First-principles data

amorphous InGaZnO4 of low density (5.53 g/cm³), Zn atom (bonded to 4 O and 1 H; to 4 O without the defect; 2.19 Å from the defect) at interstitial H (charge -1; as H on metal; nearest metals Zn at 1.7 Å, Ga at 1.8 Å, Zn at 2.2 Å, Ga at 2.9 Å and Ga at 3.1 Å) / DFT (r2SCAN) (remark: such values missed their lab check; a learned potential made the glass; usually not the lowest form at this charge) / quadrupole coupling C_Q of ⁶⁷Zn: 9.0 MHz / field-gradient asymmetry η: 0.81